First-principles data

Within MACE-MPA-0 (machine-learned potential), V8W (I4/mmm) is found to have a volume per atom of 14 Å^3/atom.

Cs4RbNaAs2 (Amm2) was studied in PET-OMAD-S (machine-learned potential), where its volume per atom equals 41 Å^3/atom.

SbGaO2Se (P4mm) was studied in GGA-PBEsol, where its volume per atom equals 16 Å^3/atom.

Within GGA-PBEsol, RuCo3 (P-3m1) is found to have a volume per atom of 11 Å^3/atom.

Within HSE06 hybrid DFT, Sr2NiRu3Ge4 (C222) is found to have a volume per atom of 19 Å^3/atom.

Hf3Zr3CoIn2 (P-62m) was studied in mBEEF, where its volume per atom equals 21 Å^3/atom.

Within r2SCAN meta-GGA, Ba3Mg2As4 (C2/m) is found to have a volume per atom of 30 Å^3/atom.

Within SevenNet-0 (machine-learned potential), CsRb2Mg12As9 (Cmmm) is found to have a volume per atom of 27 Å^3/atom.

V4Au2CN (P-3m1) was studied in GGA-PBEsol, where its volume per atom equals 12 Å^3/atom.

Within MACE-MPA-0 (machine-learned potential), TiTe4 (P4/mcc) is found to have a volume per atom of 30 Å^3/atom.

Within r2SCAN meta-GGA, Ga3AlN2P2 (Cm) is found to have a volume per atom of 16 Å^3/atom.

Within r²SCAN+rVV10, LaYMo2O8 (I-4m2) is found to have a volume per atom of 15 Å^3/atom.

Within r²SCAN+D3(BJ)-ATM, Hg3S2Se (Cc) is found to have a volume per atom of 27 Å^3/atom.

Within PET-OMat-S (machine-learned potential), TiWCu (P4/nmm) is found to have a volume per atom of 15 Å^3/atom.

Within PET-MAD-S 1.6 (machine-learned potential), Ag3SF2 (Immm) is found to have a volume per atom of 16 Å^3/atom.

Within HSE06 hybrid DFT, AgAuIn2Te8 (P-1) is found to have a volume per atom of 31 Å^3/atom.